Task: estimate the r²SCAN result for CsBa₂O₆At (space group R3̄, rhombohedral).
Answer: lowest optical phonon at the zone centre (negative if imaginary) 68.95 cm⁻¹, mean electronic relative permittivity 3.542, long-wavelength refractive index (mean over directions) 1.882 and birefringence (extraordinary less ordinary index) 0.001

Q: What does PET-OMAD-S (machine-learned potential) give for ordered Sn₀.₂Si₀.₄Ge₀.₄ (space group Cm, monoclinic) (under 1.5 GPa)?
A: The lowest optical phonon at the zone centre (negative if imaginary) is 47.65 cm⁻¹.

Task: estimate the PET-OMAD-S (machine-learned potential) result for ordered Sn₀.₅Ge₀.₂Si₀.₃ (space group R3m, rhombohedral).
Answer: lowest optical phonon at the zone centre (negative if imaginary) 26.65 cm⁻¹

Task: estimate the HSE result for ordered Hf₀.₅Ti₀.₅Ni₃ (space group P6̄m2, hexagonal).
Answer: lowest optical phonon at the zone centre (negative if imaginary) 119.0 cm⁻¹